HSE06, on the structure from r²SCAN+U, of the electrons alone, at long wavelengths gives CuCrO4 (space group Cmcm) a double refraction of 0.255 and a n of 2.090.